Calculated properties

Compound & Space group & Case & Functional & Result \\
\hline
α-LiMgP & - & - & r²SCAN & energy of formation -0.90 eV/atom \\
monoclinic Mg2B2O5 & - & - & diffusion Monte Carlo on cohesion (with LDA's fixed nodes) & cohesive energy by diffusion Monte Carlo 6.11 eV per atom \\
Ga2AlN3 & Cmc21, #36 & - & AFQMC on cohesion (with the RPA's size correction) & cohesive energy by AFQMC 5.01 eV per atom; share of the cohesive energy that comes from correlation 41 % \\
RbGd2CuTe4 & Cmcm, #63 & (130) facet & r²SCAN & ionization energy 4.48 eV \\
Mn5Ga2B2 & Cmce, #64 & - & r²SCAN & energy of formation -0.23 eV/atom \\
Sc3HgN & Pm-3m & - & r²SCAN & net moment 0.00 μB/atom \\
BaSi6ON8 & Imm2, #44 & - & r²SCAN & energy of formation -1.54 eV/atom \\
Cd2SnSiP4 & I-4 & - & r2SCAN+rVV10 & bulk modulus 76 GPa \\
BiF3 & Pnma & - & r²SCAN & bulk modulus 62 GPa \\
Zr2MnFe3 & P63/mmc & (0001) surface & r²SCAN & surface energy 2.19 J/m2 \\
NaLaTa2O7 & I-4m2 & - & r²SCAN & bulk modulus 92 GPa \\
Ga4Al2O9 & P-1, #2 & - & DD-RSH-CAM with spin-orbit coupling & calculated excess of the least direct gap over the band gap by DD-RSH-CAM 0.03 eV \\